Simulation summary

At the LDA level, monoclinic GeSi2N4 in P2_1/m, no. 11 shows a shortest distance from Si to its first shell of neighbours of 1.720 Å and a longest distance from Si to its first shell of neighbours of 1.742 Å.
At the r2SCAN level, monoclinic HfTi7Si8 in Pm, no. 6 shows a shortest distance from Si to its first shell of neighbours of 2.388 Å and a longest distance from Si to its first shell of neighbours of 2.839 Å.
At the r2SCAN level, monoclinic NbTi2Si2Ge in P2/m, no. 10 shows a shortest distance from Si to its first shell of neighbours of 2.554 Å and a longest distance from Si to its first shell of neighbours of 3.068 Å.
At the PBEsol level, Ni2GeSi in P21 shows a shortest distance from Si to its first shell of neighbours of 2.335 Å and a longest distance from Si to its first shell of neighbours of 2.883 Å.
At the r2SCAN level, ZrTiSi4 in C2/m shows a shortest distance from Si to its first shell of neighbours of 2.333 Å and a longest distance from Si to its first shell of neighbours of 2.897 Å.
At the PBEsol level, Sc2TiSiO7 in Cm shows a shortest distance from Si to its first shell of neighbours of 1.629 Å and a longest distance from Si to its first shell of neighbours of 1.668 Å.
At the PBEsol level, monoclinic Ti8Si5Ge3 in P2/m, no. 10 shows a shortest distance from Si to its first shell of neighbours of 2.572 Å and a longest distance from Si to its first shell of neighbours of 3.013 Å.
According to r2SCAN, Si5C3 in Pm has a shortest distance from Si to its first shell of neighbours of 1.845 Å and a longest distance from Si to its first shell of neighbours of 2.043 Å.
At the r2SCAN level, tetragonal ThTc2Si2 in I4/mmm, no. 139 (ε_biax = -1.6% in the (001) plane) (remark: doubtful: the k-mesh, or the interpolation on it, may be too coarse) shows a shortest distance from Si to its first shell of neighbours of 2.422 Å and a longest distance from Si to its first shell of neighbours of 2.586 Å.
At the PBEsol level, monoclinic SnGeSi4O12 in C2, no. 5 shows a shortest distance from Si to its first shell of neighbours of 1.624 Å and a longest distance from Si to its first shell of neighbours of 1.634 Å.
According to PBE, monoclinic CoNiGeSi in Pm, no. 6 has a shortest distance from Si to its first shell of neighbours of 2.273 Å and a longest distance from Si to its first shell of neighbours of 2.736 Å.
According to LDA, monoclinic SnSi2O6 in C2, no. 5 has a shortest distance from Si to its first shell of neighbours of 1.614 Å and a longest distance from Si to its first shell of neighbours of 1.633 Å.
At the PBE level, Ge3Si3N8 in C2 shows a shortest distance from Si to its first shell of neighbours of 1.740 Å and a longest distance from Si to its first shell of neighbours of 1.771 Å.
At the PBEsol level, monoclinic RuNiSi2 in P2_1, no. 4 shows a shortest distance from Si to its first shell of neighbours of 2.354 Å and a longest distance from Si to its first shell of neighbours of 2.914 Å.
At the r2SCAN level, monoclinic Ni3PtSi4 in Pm, no. 6 shows a shortest distance from Si to its first shell of neighbours of 2.238 Å and a longest distance from Si to its first shell of neighbours of 2.759 Å.
At the PBEsol level, monoclinic Co2GeSi in P2_1, no. 4 shows a shortest distance from Si to its first shell of neighbours of 2.298 Å and a longest distance from Si to its first shell of neighbours of 2.798 Å.
At the r2SCAN level, Mo2SiGe3 in Pm shows a shortest distance from Si to its first shell of neighbours of 2.497 Å and a longest distance from Si to its first shell of neighbours of 3.024 Å.
According to PBEsol, monoclinic Pt3NiGe2Si2 in Pm, no. 6 has a shortest distance from Si to its first shell of neighbours of 2.348 Å and a longest distance from Si to its first shell of neighbours of 2.807 Å.
According to PBE, monoclinic Ge3Si5C4 in Pm, no. 6 has a shortest distance from Si to its first shell of neighbours of 1.850 Å and a longest distance from Si to its first shell of neighbours of 2.546 Å.
According to r2SCAN, hedenbergite (CaFeSi2O6) has a shortest distance from Si to its first shell of neighbours of 1.592 Å and a longest distance from Si to its first shell of neighbours of 1.687 Å.
According to PBEsol, monoclinic SnSi5C2Ge4 in Pm, no. 6 has a shortest distance from Si to its first shell of neighbours of 1.860 Å and a longest distance from Si to its first shell of neighbours of 2.502 Å.
According to PBEsol, monoclinic PtPd2NiSi4 in Pm, no. 6 has a shortest distance from Si to its first shell of neighbours of 2.342 Å and a longest distance from Si to its first shell of neighbours of 2.789 Å.
At the PBEsol level, monoclinic Ge11Si in Cm, no. 8 shows a shortest distance from Si to its first shell of neighbours of 2.414 Å and a longest distance from Si to its first shell of neighbours of 2.427 Å.
According to PBE, monoclinic Ni8GeSi7 in Pm, no. 6 has a shortest distance from Si to its first shell of neighbours of 2.285 Å and a longest distance from Si to its first shell of neighbours of 2.728 Å.